Formula  System  Theory  Remark  Reaction threshold energy from thermochemistry at 0 K [eV]
the gas-phase ion-pair formation e⁻ + BCl2(iPr-amd) → BCl(iPr-amd)⁺ + Cl⁻ + e⁻  iPr-amd: N,N'-diisopropylacetamidinato  ωB97M-V//ωB97X-D3(BJ)  not checked against measurements  6.10
gas-phase dissociative ionization e⁻ + CoCp(CO)(NMe3) → CoCp(NMe3) + CO⁺ + 2 e⁻  -  r2SCAN-D4//ωB97X-D3(BJ)  not checked against measurements; the double hybrid and the other functionals disagree; a ground state's spin is unsure  15.49
gas-phase ion-pair formation e⁻ + CoCl2(thf) → CoCl2⁻ + THF⁺ + e⁻  thf: tetrahydrofuran  B2GP-PLYP-D3(BJ)//ωB97X-D3(BJ)  not checked against measurements; spin-contaminated  7.71
gas-phase dissociative electron attachment e⁻ + MgCp2(NH3) → MgCp2⁻ + NH3  -  r2SCAN-D4//ωB97X-D3(BJ)  not checked against measurements  0.62
gas-phase ion-pair formation e⁻ + PhNMe2 → Ph⁻ + NMe2⁺ (rearranged) + e⁻  parent molecule: N,N-dimethylaniline  ωB97M-V//ωB97X-D3(BJ)  not checked against measurements  8.64
gas-phase dissociative ionization e⁻ + GaMe(NMe2) → GaMe + NMe2⁺ (rearranged) + 2 e⁻  -  ωB97M-V//ωB97X-D3(BJ)  not checked against measurements  7.22
gas-phase ion-pair formation e⁻ + AlCl(NMe2)2 → AlCl(NMe2)⁻ + NMe2⁺ (rearranged) + e⁻  -  r2SCAN-D4//ωB97X-D3(BJ)  not checked against measurements  8.00
the gas-phase dissociative ionization e⁻ + Mg(EtCp)(OH) → Mg(EtCp) + OH⁺ + 2 e⁻  -  B2GP-PLYP-D3(BJ)//ωB97X-D3(BJ)  not checked against measurements  17.58
gas-phase dissociative ionization e⁻ + BMe3(thf) → BMe2(thf)⁺ + CH3 + 2 e⁻  thf: tetrahydrofuran  r2SCAN-D4//ωB97X-D3(BJ)  not checked against measurements  7.82
gas-phase DEA pathway of TaCl4(NiPr2) with TaCl4⁻ as the ionic fragment and NiPr2 as the neutral fragment  -  B2GP-PLYP-D3(BJ)//ωB97X-D3(BJ)  not checked against measurements; a ground state's spin is unsure  1.83
gas-phase dissociative ionization e⁻ + Hf(NiPr2)(OMe)3 → Hf(OMe)3⁺ + NiPr2 + 2 e⁻  -  B2GP-PLYP-D3(BJ)//ωB97X-D3(BJ)  not checked against measurements  9.98
gas-phase dissociative ionization e⁻ + Si(NMe2)3(NEtMe) → Si(NMe2)2(NEtMe) + NMe2⁺ (rearranged) + 2 e⁻  -  B2GP-PLYP-D3(BJ)//ωB97X-D3(BJ)  not checked against measurements  9.95
the gas-phase ion-pair formation e⁻ + Si(OMe)3(dmae) → Si(OMe)3⁻ + dmae⁺ (rearranged) + e⁻  dmae: 2-dimethylaminoethoxo  ωB97M-V//ωB97X-D3(BJ)  not checked against measurements  8.57
gas-phase dissociative ionization e⁻ + WO2(NEt2)2 → WO(NEt2)2 + O⁺ + 2 e⁻  -  PBE0-D3(BJ)//ωB97X-D3(BJ)  not checked against measurements  21.00
gas-phase dissociative electron attachment e⁻ + SbH(iPr)2 → SbH(iPr)⁻ + iPr  -  r2SCAN-D4//ωB97X-D3(BJ)  not checked against measurements  0.79
gas-phase DEA to AlF3(py) forming AlF2(py)⁻ + F  py: pyridine  CCSD(T)//ωB97X-D3(BJ)  not checked against measurements; a ground state's spin is unsure  6.18